We ran r²SCAN+rVV10 on the reaction Si* + CH3COOH(g) → Si(CH3COO)* + H* (on O) at a top Si atom (originally bonded to 4 O) on a-SiO₂, 1.4 free OH per square nanometre (1.45 nm² supercell) (remark: not checked against measurements; one patch of a glass that a learned potential made; the site is in a strained three-membered ring; the surface is metastable, as it has a lower form) and found that its reaction energy ΔE for taking up the ligand is -1.88 eV. We ran r²SCAN + one-dimensional multiphonon theory with HSE06 coupling on Hᵢ-Ge_{Si} in Si (total spin moment of 1 μB in the 0 charge state and 0 μB in the -1 charge state, with a metastable structure in the 0 charge state) (remark: one charge is never the lowest (negative U); from an extrapolated curve; other routes probably dominate; near or past the s-wave limit, so it only shows fast capture; such values missed their lab check badly, and real capture can be far faster) and found that its hole-capture cross section of the -1 charge state at 300 K, direct multiphonon process is 8e-14 cm². When a free-standing 1.17 nm thick (001) film of MoSi2 (I4/mmm) (9 atomic layers, both faces Si-terminated and cut 1.29 Å above the next Mo layer, with 9.7 H atoms/nm² adsorbed in an ordered layer on the top face) is calculated with DFT-r2SCAN (remark: not checked against measurements), the E_ads per H atom (vs. ½ H₂, negative = exothermic, ZPE excluded) is -0.59 eV. When the gas-phase electron-impact ion-pair formation C₂N₂ + e⁻ → CN⁺ + CN⁻ + e⁻ (parent molecule: cyanogen) is calculated with ωB97M-V//ωB97X-D3(BJ) (remark: not checked against measurements), the 0 K thermochemical threshold energy is 16.02 eV. We ran r²SCAN+rVV10 on a slab model of the tetragonal HfO₂ (001) surface (P42/nmc, free-standing, 6 cation layers) (hkl in the 3.6 × 3.6 × 5.2 Å cell setting, 1 NH₃/25 Å² adsorbed on each face) (remark: not checked against measurements; the film left that phase as it relaxed, and what it became depends on the search) and found that its ECoN in cation layer 1 from the surface (mean of both sides) is 6.1, its ECoN in cation layer 2 from the surface (mean of both sides) is 6.6 and its ECoN in cation layer 3 from the surface (mean of both sides) is 6.7. When SiCl₂I₂_ad → SiCl₂I_ad + I_ad on IrSi (011) (Si-terminated, axes b < a < c) is calculated with optB88-vdW//rev-vdW-DF2 (remark: not checked against measurements), the ΔrE for separately adsorbed species is -1.74 eV. We ran non-spin-polarized r²SCAN+rVV10//rev-vdW-DF2 on the reaction CH3N(CH3)CHCHN(CH3)CH3* → CH3N(CH2)CHCHN(CH3)CH3* + H* on δ-Ni2Si(100) (remark: the same calculation in rev-vdW-DF2 missed its lab check; these minima needn't be the lowest) and found that its ΔE‡_fwd relative to the local minimum adjoining the TS on the reactant side is 0.462 eV and its barrier of the reverse reaction from the nearest minimum on the product side of the transition state is 0.522 eV. We ran r²SCAN-D4//ωB97X-D3(BJ) on the gas-phase dissociative ionization e⁻ + SiBr(NMe2)2 → SiBr(NMe2)⁺ + NMe2 + 2 e⁻ (remark: not checked against measurements) and found that its 0 K thermochemical threshold energy is 10.18 eV. When the SiH₂I₂–TiSi₂(131) adsorption system (Strukturbericht C54 substrate, Si/Ti termination, Miller indices in the a < b < c setting) is calculated with rev-vdW-DF2 (remark: this method missed its lab check; an adsorbate has partly split; some starts fell apart, so it may be short-lived), the E_ads (negative if bound) is -2.29 eV and the ΔE_form with HI, SiH₄ and H₂ gases as the energy reference is -3.62 eV. We ran CCSD(T)//ωB97X-D3(BJ) on the gas-phase dissociative electron attachment e⁻ + MoCl2(NMe2) → MoCl2 + NMe2⁻ (remark: not checked against measurements) and found that its 0 K thermochemical threshold energy is 3.00 eV. We ran ωB97M-V//ωB97X-D3(BJ) on the gas-phase dissociative ionization e⁻ + TeHMe → TeMe⁺ + H + 2 e⁻ (remark: not checked against measurements) and found that its 0 K thermochemical threshold energy is 11.02 eV. When an isolated slab with 6 metal-atom layers built from bulk ferroelectric Pca21 Hf₀.₅Zr₀.₅O₂ in the (001) orientation (alternating hafnium and zirconium planes, polar direction c, 1 by 2 cell of area 53 Å² in which the positive face gains 3 OH⁻ and the negative face gains 3 H⁺) is calculated with one-shot HSE06 on r²SCAN+rVV10 orbitals and geometries (remark: not checked against measurements; sensitive to the arrangement of H; the k-mesh can miss a band edge), the bulk-referenced electron affinity (positive polarization face) is 2.29 eV and the bulk-based EA of the negatively polarized surface is 1.63 eV. When acetic acid adsorbed on Si0.5Ge0.5(100)-(2×1), with one H on each dimer atom (intact molecule, surface coverage 0.82 nm^-2) is calculated with r²SCAN+rVV10 in VASP (remark: not checked against measurements; one random arrangement of the alloy; at best metastable, as a reacted form is lower in r2SCAN+rVV10), the adsorption energy E_ads (negative = exothermic) is -0.38 eV. We ran rev-vdW-DF2 on the reaction Ru(C2H5)(Cp)* → Ru(Cp)* + C2H5* on Ru(0001) (remark: this method puts whole depositions too far uphill) and found that its ΔrE for separately adsorbed species is -0.55 eV. When one Cs atom dissolved in the fluorosilicate dielectric (SiOF) with 7% F (defect charge +1, ensemble average over cells) is calculated with PBEsol on r²SCAN geometries (remark: not checked against measurements; the glass is a bond-switching model), the activation barrier for moving 10 Å from the ground-state site is 1.55 eV. We ran r²SCAN on r²SCAN+rVV10 geometries on a slab model of the tetragonal ZrO₂ (112) surface (P42/nmc, free-standing, 8 cation layers) (hkl in the 3.6 × 3.6 × 5.2 Å cell setting, 1 HCl/37 Å² adsorbed on each face) (remark: not checked against measurements; it may have no barrier to the lower form; only metastable) and found that its surface energy per unit area (mean of both faces, relative to the crystal and free HCl at 0 K) is 0.59 J/m², its relative energy (references: bulk monoclinic P21/c and free HCl, 0 K) is 251.5 meV per cation and its average adsorption energy E_ads per HCl molecule, referenced to the clean slab (negative if favourable) is -2.578 eV.